DFT results

| compound | system | theory | result |
|---|---|---|---|
| bare TiN(100) | B atom (bonded to 3 H, and to N and 2 Ti of the surface) of intact adsorbed BH3, coverage 0.86 per nm² | r2SCAN on r2SCAN+rVV10 geometries | Bader charge of B (ground state) 1.84 e; Bader charge of B (with the core hole, counting its charge) 0.22 e; adsorbate's gain of Bader electrons with the core hole (which overstates the charge transfer) 0.89 |
| c-BN | C-S pair (CN–SN), charge 0, atom: B with 1 C at 1.54 Å, 2 N at 1.55 Å and 1 S at 1.78 Å, 1.5 Å from the defect | DFT-r2SCAN | Bader charge of B (ground state) 2.02 e; change in the Bader charge of B (from the perfect crystal) -0.17 e |
| hafnon (HfSiO₄) | B-Si pair (BSi–SiHf), charge -1, atom: B with 4 O at 1.45 to 1.57 Å, part of the defect | DFT-r2SCAN | Bader charge of B (ground state) 2.38 e |